[PBEsol] BiSbTe3, neutral tellurium antisite on the bismuth site (Te_{Bi}) in a sheet, 20-atom cell: height between the outermost atoms = 7.549 Å, mean outward shift of the defect site's first shell of neighbours = 0.026 Å, largest shift of a host atom = 0.454 Å
[PBE] niobium tungsten rhenium sulfide (NbWReS6), neutral vacancy on the sulfur sublattice (V_{S}) (next to 2 Nb and 1 W) in a sheet, 27-atom cell: height between the outermost atoms = 3.287 Å, mean outward shift of the defect site's first shell of neighbours = -0.020 Å, largest shift of a host atom = 0.081 Å
[PBE] gallium telluride (GaTe), neutral vacancy on the gallium sublattice (V_{Ga}) in a sheet, 36-atom cell: height between the outermost atoms = 5.280 Å, mean outward shift of the defect site's first shell of neighbours = -0.651 Å, largest shift of a host atom = 1.708 Å
[PBEsol] bismuth sulfide (Bi2S3), substitutional phosphorus on the sulfur site (P_{S}) (3-fold site) in a sheet, 8.33% P: height between the outermost atoms = 6.712 Å, mean distance from the doped site to its 3 nearest neighbours = 2.712 Å, change in area per atom = -0.626 %
[rev-vdW-DF2] ScHO2 in Cmc21, sheet, 2 layers: height between the outermost atoms = 12.76 Å, mean spacing of the layers = 6.516 Å
[PBE] hafnium zirconium platinum sulfide (HfZrPtS6), neutral sulfur antisite on the platinum site (S_{Pt}) in a sheet, 36-atom cell: height between the outermost atoms = 3.001 Å, mean outward shift of the defect site's first shell of neighbours = 0.072 Å, largest shift of a host atom = 0.226 Å
[r2SCAN] TiOBr, substitutional platinum on the titanium site (Pt_{Ti}) in a sheet, 25% Pt: height between the outermost atoms = 5.955 Å, mean distance from the doped site to its 4 nearest neighbours = 2.394 Å, change in area per atom = -3.788 %
[PBE] sodium lithium gallium hydride (NaLiGaH2), slab cut parallel to the (110) plane, about 8 Å thick (on the ordered crystal's own axes), with K for the outermost Na: height between the outermost atoms = 7.955 Å, distance from a replaced site to the nearest atom of the rest of the film = 2.499 Å
[PBEsol] Ti3S5Se, neutral vacancy on the titanium sublattice (V_{Ti}) (next to 5 S and 1 Se) in a sheet, 27-atom cell: height between the outermost atoms = 3.261 Å, mean outward shift of the defect site's first shell of neighbours = 0.279 Å, largest shift of a host atom = 1.397 Å
[PBEsol] MoS2, P substituting for S in a sheet, 4.17% P: height between the outermost atoms = 3.114 Å, mean distance from the doped site to its 3 nearest neighbours = 2.379 Å, change in area per atom = 0.669 %
[rev-vdW-DF2] HPbOCl in C2/m, sheet, 2 layers: height between the outermost atoms = 10.38 Å, mean spacing of the layers = 6.498 Å
[PBE] HfSTe, substitutional vanadium on the hafnium site in a sheet, under +2% of biaxial strain in its plane, 25% V: height between the outermost atoms = 3.149 Å, mean distance from the doped site to its 3 nearest neighbours = 2.486 Å, change in area per atom = 0.000 %
[PBEsol] InSbTe3, neutral vacancy on the tellurium sublattice (V_{Te}) (next to 3 In and 3 Sb) in a sheet, 20-atom cell: height between the outermost atoms = 7.228 Å, mean outward shift of the defect site's first shell of neighbours = 0.010 Å, largest shift of a host atom = 0.374 Å
[PBEsol] HfSSe, I substituting for S in a sheet, 25% I: height between the outermost atoms = 3.642 Å, mean distance from the doped site to its 3 nearest neighbours = 2.959 Å, change in area per atom = 0.414 %
[PBEsol] SiGeS2Se2, substitutional antimony on the germanium site (Sb_{Ge}) in a sheet, 16.7% Sb: height between the outermost atoms = 2.918 Å, mean distance from the doped site to its 6 nearest neighbours = 2.609 Å, change in area per atom = 1.685 %
[PBEsol] NbH, (001) film, about 8 Å thick, with Cl for the outermost H: height between the outermost atoms = 8.957 Å, distance from a replaced site to the nearest atom of the rest of the film = 2.667 Å